Simulation summary

hexagonal HfZrAsP (space group P6̄m2, hexagonal), neutral Hf-on-Zr antisite defect, supercell of 32 atoms
functional: MGGAC
density of states within about 0.4 eV of the Fermi level: 0.278 states/eV per atom

cubic Au₂Si (space group Fm3̄m, cubic)
functional: PBEsol
density of states within about 0.4 eV of the Fermi level: 0.373 states/eV per atom

Ni4PdAlGa2 (space group P4/mmm)
functional: r2SCAN
density of states within about 0.4 eV of the Fermi level: 0.406 states/eV per atom
energy of mixing from Ni4PdAl3 and Ni4PdGa3 in the P4/mmm structure: -5.891 meV/atom

tetragonal YPdAs (space group P4/nmm, tetragonal)
functional: HSE06
density of states within about 0.4 eV of the Fermi level: 0.056 states/eV per atom

güggenite (MgCu₂O₃), Na substituting for Cu, x_Na = 25%
functional: PBEsol
density of states within about 0.4 eV of the Fermi level: 0.325 states/eV per atom

MgHfAs2 (space group R3m), Bi substituting for As (site 1 of 2), 1 in 32
functional: r2SCAN+D3(BJ)
density of states within about 0.4 eV of the Fermi level: 0.208 states/eV per atom

cubic AgIn₂ (space group Fm3̄m, cubic), neutral In-on-Ag antisite defect, supercell of 24 atoms
functional: MS-PBEl
remark: doubtful
density of states within about 0.4 eV of the Fermi level: 0.376 states/eV per atom

hexagonal SrZnSn (space group P6₃/mmc, hexagonal)
functional: r2SCAN+D3(BJ)-ATM
density of states within about 0.4 eV of the Fermi level: 0.252 states/eV per atom

kotulskite (palladium monotelluride), P substituting for Te, substituted fraction x = 1/16
functional: PBEsol
density of states within about 0.4 eV of the Fermi level: 0.490 states/eV per atom

monoclinic Ge₅Si₂C₉ (space group Pm, monoclinic), neutral C monovacancy (site 1 of 9), supercell of 32 atoms
functional: HSE06
density of states within about 0.4 eV of the Fermi level: 0.117 states/eV per atom

rhombohedral Ba₆PtAu₂Zn (space group R3, rhombohedral)
functional: AM05
density of states within about 0.4 eV of the Fermi level: 0.796 states/eV per atom

hexagonal Mg₂Ni₃In₃ (space group P6₃/mcm, hexagonal), neutral H at an interstitial site, supercell of 32 atoms
functional: r2SCAN
density of states within about 0.4 eV of the Fermi level: 0.333 states/eV per atom

tetragonal Ca₂MgPt₄Sn₃ (space group P4̄m2, tetragonal)
functional: HSE06
density of states within about 0.4 eV of the Fermi level: 0.421 states/eV per atom

monoclinic Sc₅MoN₆ (space group C2/m, monoclinic), P substituting for N (site 2 of 2), substituted fraction x = 1/18
functional: LDA
density of states within about 0.4 eV of the Fermi level: 0.365 states/eV per atom

triclinic Sc₆As₂Te₃Se (space group P1̄, triclinic)
functional: HSE06
density of states within about 0.4 eV of the Fermi level: 0.383 states/eV per atom

monoclinic SrCuMnSe₃ (space group P2₁/m, monoclinic), neutral Se monovacancy (next to 3 Mn), supercell of 24 atoms
functional: r2SCAN
density of states within about 0.4 eV of the Fermi level: 0.360 states/eV per atom
spin polarisation near the Fermi level: 75.82 %
net spin moment of the cell: 18.1 μB
largest spin moment on one atom: 4.330 μB

hexagonal Hf₅Si₃ (space group P6₃/mcm, hexagonal), In substituting for Hf (15-fold site), substituted fraction x = 1/20
functional: HSE06
density of states within about 0.4 eV of the Fermi level: 0.385 states/eV per atom

triclinic Y₆Si₂AsTe₃ (space group P1̄, triclinic), neutral Y monovacancy (next to 3 Si and 3 Te), supercell of 36 atoms
functional: r2SCAN
density of states within about 0.4 eV of the Fermi level: 0.234 states/eV per atom

monoclinic La₃Pd₄Zn₄ (space group C2/m, monoclinic), Ge substituting for Zn, substituted fraction x = 1/12
functional: BEEF-vdW
density of states within about 0.4 eV of the Fermi level: 0.562 states/eV per atom

cubic VIrCoAl (space group F4̄3m, cubic), neutral Al monovacancy, supercell of 32 atoms
functional: r2SCAN
density of states within about 0.4 eV of the Fermi level: 0.429 states/eV per atom
net spin moment of the cell: 12.99 μB
largest spin moment on one atom: 1.523 μB

Sc4BiTe3 (space group I4/mmm), In substituting for Bi, 1 in 4
functional: PBEsol
density of states within about 0.4 eV of the Fermi level: 0.616 states/eV per atom

monoclinic InAlSeS (space group Cm, monoclinic)
functional: PBEsol
density of states within about 0.4 eV of the Fermi level: 0.088 states/eV per atom

tetragonal PdAuIn₂ (space group P4/mmm, tetragonal), Mn substituting for Pd, substituted fraction x = 1/8
functional: r2SCAN
density of states within about 0.4 eV of the Fermi level: 0.289 states/eV per atom
spin polarisation near the Fermi level: -9.65 %
net spin moment of the cell: 3.725 μB
largest spin moment on one atom: 4.003 μB

rhombohedral FeCo₅ (space group R32, rhombohedral), Ni substituting for Fe, substituted fraction x = 1/4
functional: r2SCAN
density of states within about 0.4 eV of the Fermi level: 0.864 states/eV per atom
spin polarisation near the Fermi level: -72.75 %
net spin moment of the cell: 43.67 μB
largest spin moment on one atom: 2.835 μB

orthorhombic SrMgCu₁₀ (space group Pmmm, orthorhombic), neutral Cu self-interstitial, supercell of 24 atoms
functional: HSE06
density of states within about 0.4 eV of the Fermi level: 0.271 states/eV per atom

tetragonal Ca₂Ir₄InGe₃ (space group P4̄m2, tetragonal), As substituting for Ge (4-fold site), x_As = 6.67%
functional: LDA
density of states within about 0.4 eV of the Fermi level: 0.417 states/eV per atom

hexagonal Zr₂NiAsP (space group P6₃/mmc, hexagonal), neutral Ni-on-Zr antisite defect, supercell of 30 atoms
functional: HSE06
density of states within about 0.4 eV of the Fermi level: 0.294 states/eV per atom

Mg4Pd3In (space group P4/mmm), neutral Mg-on-In antisite, 32-atom cell
functional: SCAN
density of states within about 0.4 eV of the Fermi level: 0.332 states/eV per atom

cubic V₃Ni (space group Pm3̄n, cubic), Cd substituting for Ni, substituted fraction x = 1/8
functional: r2SCAN
density of states within about 0.4 eV of the Fermi level: 1.287 states/eV per atom

Hf5ZrVN7 (space group R3m)
functional: SCAN+rVV10
remark: not the ground state; doubtful
density of states within about 0.4 eV of the Fermi level: 0.395 states/eV per atom

rhombohedral Ti₂TaNbC₃ (space group R3m, rhombohedral), neutral Nb self-interstitial, supercell of 28 atoms
functional: WC
remark: doubtful: the cell, or its vacuum, may be too small for this result
density of states within about 0.4 eV of the Fermi level: 0.407 states/eV per atom

orthorhombic Y₂Ni₃MnGe₄ (space group C222, orthorhombic)
functional: r2SCAN+rVV10
remark: not the ground state
density of states within about 0.4 eV of the Fermi level: 0.454 states/eV per atom
spin polarisation near the Fermi level: -1.21 %
largest spin moment on one atom: 3.704 μB